monoclinic Be1 Cd1 S4 Zn2 (Cm, no. 8), Cl replacing S (Cl_S) (site 1 of 8), site fraction 1/16 by hybrid DFT (HSE06) => calculated energy gap between occupied and unoccupied states 0.000 eV
orthorhombic Au1 Cs1 S1 (Cmcm, no. 63), As replacing S (As_S), site fraction 1/8 by r2SCAN+D3(BJ)-ATM => calculated energy gap between occupied and unoccupied states 0.687 eV
triclinic As1 Bi1 Mn1 O5 (P-1, no. 2), Cr replacing Mn (Cr_Mn), site fraction 1/4 by hybrid DFT (HSE06) => calculated energy gap between occupied and unoccupied states 2.406 eV, total spin magnetic moment of the cell 1 μ_B, largest local magnetic moment (spin contribution) 4.392 μ_B
rhombohedral Cd2 Pb2 S5 Sn1 (R-3m, no. 166), N replacing S (N_S) (next to 3 Cd and 3 Pb), site fraction 1/20 by vdW-DF2 => calculated energy gap between occupied and unoccupied states 0.000 eV
rhombohedral ordered In₀.₅Ga₀.₅N (R3m, no. 160), C replacing N (C_N) (next to 1 Ga and 3 In), site fraction 1/14 by WC (remark: doubtful: the moment doesn't fit the electron count, so bands are partly filled on this k-mesh) => calculated energy gap between occupied and unoccupied states 0.000 eV
trigonal ordered Sn₀.₃₇₅Ge₀.₂₅Si₀.₃₇₅ (P3m1, no. 156), neutral Ge self-interstitial (Geᵢ), supercell of 32 atoms by r2SCAN+SOC => calculated energy gap between occupied and unoccupied states 0.000 eV
rhombohedral Al1 As1 Ga1 Sb1 (R3m, no. 160), Pb replacing Ga (Pb_Ga) (next to 4 As), site fraction 1/8 by hybrid DFT (HSE06) => calculated energy gap between occupied and unoccupied states 0.000 eV
monoclinic ordered Ge₂.₅Si₄.₅C (Pm, no. 6), Sn replacing Si (Sn_Si) (site 4 of 9), site fraction 1/18 by HISS+SOC => calculated energy gap between occupied and unoccupied states 0.118 eV
orthorhombic As4 Ga3 In2 Sb1 (F222, no. 22), Zn replacing In (Zn_In), site fraction 1/6 by hybrid DFT (HSE06) => calculated energy gap between occupied and unoccupied states 0.000 eV
Ga1 Sb1, neutral interstitial H atom (Hᵢ), supercell of 32 atoms by AM05 => calculated energy gap between occupied and unoccupied states 0.000 eV
triclinic Ge3 Si4 Sn5 (P1, no. 1), neutral Ge vacancy (V_Ge) (next to 1 Ge, 2 Si and 1 Sn), supercell of 24 atoms by optB88-vdW => calculated energy gap between occupied and unoccupied states 0.000 eV
monoclinic Li2 Mn1 O6 Te1 (C2, no. 5), neutral Te on the Li site (Te_Li) (6-fold site), supercell of 30 atoms by DFT-PBEsol => calculated energy gap between occupied and unoccupied states 0.122 eV
C40 MoSi₂, Te replacing Si (Te_Si), site fraction 1/18 by rev-vdW-DF2 => calculated energy gap between occupied and unoccupied states 0.000 eV
rhombohedral As5 In6 P1 (R3, no. 146), O replacing As (O_As) (site 2 of 3), site fraction 1/20 by DFT (LDA) => calculated energy gap between occupied and unoccupied states 0.000 eV
monoclinic Cd1 Pb4 Te5 (C2/m, no. 12), Bi replacing Pb (Bi_Pb) (site 2 of 2), site fraction 1/12 by rev-vdW-DF2 => calculated energy gap between occupied and unoccupied states 0.000 eV
monoclinic Nb2 Ru1 Si2 (C2/m, no. 12), neutral Si on the Nb site (Si_Nb), supercell of 30 atoms by TM => calculated energy gap between occupied and unoccupied states 0.000 eV
triclinic As3 Ga2 In4 Sb3 (P1, no. 1), Cd replacing Ga (Cd_Ga) (next to 1 As and 3 Sb), site fraction 1/6 by DFT (r2SCAN) => calculated energy gap between occupied and unoccupied states 0.000 eV
Sn2Ge4SeTe5 (Pm), Pb substituting for Ge (next to 6 Te), 1 in 8 by DFT (r2SCAN) => calculated energy gap between occupied and unoccupied states 0.141 eV
Mg3CdZn4O8 (P3m1), neutral Zn vacancy (site 1 of 4), 48-atom cell by DD-RSH-CAM (remark: doubtful: the step to a band edge, which was taken from another method's bands, may not hold here) => calculated energy gap between occupied and unoccupied states 0.382 eV
SrMoN3 (P1), Ta substituting for Mo (site 1 of 2), 1 in 6 by optB88-vdW => calculated energy gap between occupied and unoccupied states 0.295 eV
orthorhombic ordered Sn₀.₁₂₅Ge₀.₆₂₅Si₀.₂₅ (Pmm2, no. 25) by DFT (r2SCAN) => calculated energy gap between occupied and unoccupied states 0.187 eV
monoclinic Hf4 Se10 Sn1 (C2/m, no. 12), neutral Se vacancy (V_Se) (site 2 of 5), supercell of 30 atoms by MS0 => calculated energy gap between occupied and unoccupied states 0.076 eV
monoclinic Cd7 S2 Se6 Zn1 (Pm, no. 6), As replacing S (As_S) (next to 3 Cd and 1 Zn), site fraction 1/4 by HSEsol => calculated energy gap between occupied and unoccupied states 0.000 eV, total spin magnetic moment of the cell 1 μ_B, largest local magnetic moment (spin contribution) 0.309 μ_B
monoclinic As5 Ga1 In7 Sb3 (Pm, no. 6), Se replacing As (Se_As) (site 4 of 5), site fraction 1/10 by DFT (r2SCAN) => calculated energy gap between occupied and unoccupied states 0.000 eV
rhombohedral In3 S8 Ti1 Y3 (R-3m, no. 166), neutral interstitial H atom (Hᵢ), supercell of 30 atoms by vdW-DF3-opt1 => calculated energy gap between occupied and unoccupied states 0.000 eV
monoclinic In8 S3 Se3 Te2 (Pm, no. 6), neutral interstitial H atom (Hᵢ), supercell of 32 atoms by DD-r2SCANH => calculated energy gap between occupied and unoccupied states 0.630 eV, total spin magnetic moment of the cell 1 μ_B, largest local magnetic moment (spin contribution) 0.157 μ_B
tetragonal B5 N4 P1 (I-4m2, no. 119), C replacing N (C_N) (site 2 of 2), 25% C substitution by hybrid DFT (HSE06) => calculated energy gap between occupied and unoccupied states 0.000 eV
rhombohedral Bi1 Fe2 Na1 O6 (R3, no. 146) by r2SCAN+rVV10 => calculated energy gap between occupied and unoccupied states 0.114 eV
orthorhombic Al2 Ga2 P3 Sb1 (Amm2, no. 38), neutral Ga vacancy (V_Ga) (next to 2 P and 2 Sb), supercell of 32 atoms by hybrid DFT (HSE06) => calculated energy gap between occupied and unoccupied states 0.000 eV
rhombohedral Al2 As4 B1 In1 (R3m, no. 160), neutral B vacancy (V_B), supercell of 32 atoms by MS-B86bl => calculated energy gap between occupied and unoccupied states 0.000 eV
orthorhombic N7 Sc4 Y3 (Imm2, no. 44), Si replacing N (Si_N) (site 3 of 7), site fraction 1/14 by TM => calculated energy gap between occupied and unoccupied states 0.000 eV
orthorhombic O4 Sr2 Zr1 (Pbam, no. 55), As replacing O (As_O) (5-fold site), site fraction 1/16 by BLYP => calculated energy gap between occupied and unoccupied states 0.291 eV